ZrO₂(-111) (monoclinic, fluorinated, F coverage 18.0 nm⁻²); r²SCAN ΔSCF on r²SCAN+rVV10 geometries (remark: its lab check passed, but had no case like this; the surface is metastable, as it has a lower form; its calibration, in a metal, may not carry over); E_B(Zr 3d5/2) (interior site ~5 Å deep, E_vac = 0, calibrated to one experimental line) 188.98 eV
α-cristobalite SiO₂(101) surface with 4.9 single silanol groups per nm², Zr atom (in C16H42N4Zr; bonded to 4 N, and to O of the surface) of reacted Zr(NEt2)4 (turned into C16H42N4Zr (with H2 from the slab, on O)), adsorption density 0.61 nm⁻²; PBEsol ΔSCF on r²SCAN+rVV10 geometries (remark: its lab check passed, but had no case like this; its calibration, in a metal, may not carry over; other products may be lower; less sure for a transition metal in a compound); BE(Zr 3d5/2) relative to E_vac of the surface prior to adsorption (single-line experimental calibration) 186.56 eV
clean Cu(111), Zr atom (bonded to 4 Cl, and to 5 Cu of the surface) of intact adsorbed ZrCl4, adsorption density 1.14 nm⁻²; r²SCAN ΔSCF on r²SCAN+rVV10 geometries (remark: its lab check passed, but had no case like this; its calibration, in a metal, may not carry over; less sure for a transition metal in a compound); Zr 3d5/2 core-level binding energy relative to E_F (calibrated against one experimental peak) 180.59 eV
hydroxylated (-111) surface of monoclinic HfO₂ with 2.3 terminal and 2.3 bridging OH groups per nm², Zr atom (in Cl3Zr; bonded to 3 Cl, and to 3 O of the surface) of reacted ZrCl4 (split into Cl3Zr (on Hf and O) and Cl (on Hf)), adsorption density 0.76 nm⁻²; r²SCAN ΔSCF on r²SCAN+rVV10 geometries (remark: its lab check passed, but had no case like this; its calibration, in a metal, may not carry over; other products may be lower; less sure for a transition metal in a compound); BE(Zr 3d5/2) relative to E_vac of the surface prior to adsorption (single-line experimental calibration) 187.19 eV
Ru(0001), with a quarter layer of O in hcp hollows (2×2), Zr atom (bonded to 4 Cl, and to O and Ru of the surface) of intact adsorbed ZrCl4, coverage 0.99 per nm²; r²SCAN ΔSCF on r²SCAN+rVV10 geometries (remark: its lab check passed, but had no case like this; its calibration, in a metal, may not carry over; less sure for a transition metal in a compound); Zr 3d5/2 core-level binding energy relative to E_F (calibrated against one experimental peak) 180.94 eV
hydroxylated alpha-phase Al₂O₃ (0001) with 15.3 × 10¹⁴ bridging OH groups per cm², Zr atom (bonded to 4 N, and to O of the surface) of intact adsorbed Zr(NEtMe)4, adsorption density 0.73 nm⁻²; PBEsol ΔSCF on r²SCAN+rVV10 geometries (remark: its lab check passed, but had no case like this; its calibration, in a metal, may not carry over; less sure for a transition metal in a compound); BE(Zr 3d5/2) relative to E_vac of the surface prior to adsorption (single-line experimental calibration) 184.49 eV
CoSi₂(111) without adsorbates, its outer trilayer consisting of one Co plane between two Si planes, Zr atom (bonded to 4 Cl, and to Co and 2 Si of the surface) of intact adsorbed ZrCl4, adsorption density 0.91 nm⁻²; r²SCAN ΔSCF on r²SCAN+rVV10 geometries (remark: its lab check passed, but had no case like this; its calibration, in a metal, may not carry over; at best metastable, as a reacted form is lower; less sure for a transition metal in a compound); Zr 3d5/2 core-level binding energy relative to E_F (calibrated against one experimental peak) 180.74 eV
non-crystalline InGaZnO₄ carrying 6.9 OH per nm² of surface, Zr atom (in C8H25N4Zr; bonded to 4 N, and to 2 O of the surface) of reacted Zr(NMe2)4 (turned into C8H25N4Zr (with H from the slab, on Ga and O)), adsorption density 0.86 nm⁻²; r²SCAN ΔSCF on r²SCAN+rVV10 geometries (remark: its lab check passed, but had no case like this; one small patch, and a learned potential made the glass; the surface is metastable, as it has a lower form; its calibration, in a metal, may not carry over; other products may be lower; less sure for a transition metal in a compound); BE(Zr 3d5/2) relative to E_vac of the surface prior to adsorption (single-line experimental calibration) 185.57 eV
bare ZrN(100), surface Zr atom (bonded to 5 N; 0.1 Å below the surface's top heavy atom; one of 13 alike); r²SCAN ΔSCF on r²SCAN+rVV10 geometries (remark: its lab check passed, but had no case like this; its calibration, in a metal, may not carry over); Zr 3d5/2 core-level binding energy relative to E_F (calibrated against one experimental peak) 179.89 eV
β-Si3N4(0001) with 6.0 NH2 and 6.0 NH per nm², Zr atom (in C9H17N2Zr; bonded to 2 N and 5 C, and to N of the surface) of the adsorbed product of the step N-H* + ZrCp(NMe2)3 → N-Zr(C5H5)(NMe2)2* + HNMe2, coverage 0.67 per nm²; PBEsol ΔSCF on r²SCAN+rVV10 geometries (remark: its lab check passed, but had no case like this; its calibration, in a metal, may not carry over; the product may have lower forms; less sure for a transition metal in a compound); BE(Zr 3d5/2) relative to E_vac of the surface prior to adsorption (single-line experimental calibration) 184.36 eV